With DD-RSH-CAM, we obtain for B at the P position in ordered Ga<sub>0.25</sub>Al<sub>0.75</sub>P [No. 215] (ordered alloy) a shortest B–Ga separation, defect charge -2 of 2.06 Å and a Δr(B) from the lattice site, q = -2 of 0.01 Å.